Calculated properties

- α-cristobalite SiO2(101) with 4.9 single silanols per nm², C atom (in C9H24HfN3O3; bonded to H, N, C and O) of the adsorbed product of the step O-Hf(NEtMe)3* + O3 → O-Hf(NEtMe)2(NMeCHMe-OOOH)* (earlier: Hf(NEtMe)4 binds at O-H and loses NEtMe as HNEtMe), coverage 0.61 per nm²: r2SCAN ΔSCF on r2SCAN+rVV10 geometries (remark: its lab check passed, but had no case like this; the product may have lower forms) C 1s XPS binding energy referred to the vacuum level of the surface before adsorption and calibrated to a single measured peak 292.36 eV